Sb2SeSTe in P2/m, two-dimensional structure, 3 layers thick by PBE+D3(BJ) => ionization energy 5.3 eV
ScSbSeTe2, sheet by GGA-PBE (remark: doubtful) => ionization energy 3.6 eV
MnZnCl4 in C2/m, two-dimensional structure, 2 layers thick by r2SCAN+rVV10 => ionization energy 6.9 eV
silicon(IV) oxide in I-4, (110) face, 18.8 Å thick film by GGA-PBE => ionization energy 8.1 eV; vs lab value: SiO2 (amorphous): ionisation energy 9.4 eV
AlBNP in Cm, (010) surface, 7.7 Å film by GGA-PBEsol => ionization energy 4.5 eV
thallium thiogallate in P3m1, two-dimensional structure, 1L nanosheet by PBE+D3(BJ) (remark: doubtful) => ionization energy 6.5 eV
Lu2YN3 in Immm, (010) surface, 9.6 Å film by GGA-PBEsol => ionization energy 3.3 eV
chalcopyrite AGS, (110) face, 10.0 Å thick film by revPBE => ionization energy 5.8 eV